| compound | functional | remark | result |
|---|---|---|---|
| Pnma LaGaO3(001)/Pm-3m LaAlO3(110) interface | r2SCAN+rVV10 with HSE06 band edges | - | valence-band edge of LaGaO3 above that of LaAlO3 -0.199 eV; conduction-band edge of LaGaO3 above that of LaAlO3 0.437 eV |
| R-3m Ba3P2O8(0001)/P-3m1 CaMg2N2(0001) interface | r2SCAN+rVV10 with HSE06 band edges | - | valence-band edge of Ba3P2O8 above that of CaMg2N2 -3.51 eV; conduction-band edge of Ba3P2O8 above that of CaMg2N2 0.239 eV |
| Fm-3m CaO(100) on Immm CsS(011) | r2SCAN+rVV10 with HSE06 band edges | - | valence-band edge of CaO above that of CsS -1.45 eV; conduction-band edge of CaO above that of CsS 1.16 eV |
| Pm-3m KZnF3(100) on Pnma Sb2Se3(100), fit 2 | r2SCAN+rVV10 with HSE06 band edges | - | valence-band edge of KZnF3 above that of Sb2Se3 -2.43 eV; conduction-band edge of KZnF3 above that of Sb2Se3 2.60 eV |
| Fm-3m SrF2(110) on I4mm BaSrTi2O6(110) [perovskite (100)], fit 2 | r2SCAN+rVV10 with HSE06 band edges | - | valence-band edge of SrF2 above that of BaSrTi2O6 -2.55 eV; conduction-band edge of SrF2 above that of BaSrTi2O6 3.21 eV |
| P4/nmm BiOCl(001)/R-3m NaYS2(10-14) interface | r2SCAN+rVV10 with HSE06 band edges | - | valence-band edge of BiOCl above that of NaYS2 -2.22 eV; conduction-band edge of BiOCl above that of NaYS2 -2.04 eV |
| Fm-3m PbF2(110) on Fm-3m SnF3(100) | r2SCAN+rVV10 with HSE06 band edges | - | valence-band edge of PbF2 above that of SnF3 -0.653 eV; conduction-band edge of PbF2 above that of SnF3 0.804 eV |
| P-3m1 MgCl2(0001)/R-3m RbPrSe2(10-14) interface | r2SCAN+rVV10 with HSE06 band edges | 4f levels left out | valence-band edge of MgCl2 above that of RbPrSe2 -4.19 eV; conduction-band edge of MgCl2 above that of RbPrSe2 0.299 eV |
| P-4m2 InGaP2(001) [zincblende (100)]/C2221 BaNb2O6(021) interface | r2SCAN+rVV10 with HSE06 band edges | - | valence-band edge of InGaP2 above that of BaNb2O6 3.86 eV; conduction-band edge of InGaP2 above that of BaNb2O6 1.30 eV |
| Fm-3m NaCl(100)/P-42m AgIn5Se8(001) interface | r2SCAN+rVV10 with HSE06 band edges | - | valence-band edge of NaCl above that of AgIn5Se8 -1.95 eV; conduction-band edge of NaCl above that of AgIn5Se8 3.56 eV |
| P-3m1 MgBr2(0001)/R3m ZrCl2(0001) interface | r2SCAN+rVV10 with HSE06 band edges | - | valence-band edge of MgBr2 above that of ZrCl2 -3.53 eV; conduction-band edge of MgBr2 above that of ZrCl2 0.559 eV |
| Pnma GeSe(100)/R-3m CuGaO2(01-12) interface | r2SCAN+rVV10 with HSE06 band edges | - | valence-band edge of GeSe above that of CuGaO2 0.719 eV; conduction-band edge of GeSe above that of CuGaO2 -0.390 eV |